Calculated properties

According to r2SCAN meta-GGA, YSnSi [Fdd2] (remark: doubtful: it includes the strain energy of another functional's geometry) has a mixing energy relative to YSi₂ and YSn₂ in the I41/amd structure of 84.54 meV/atom.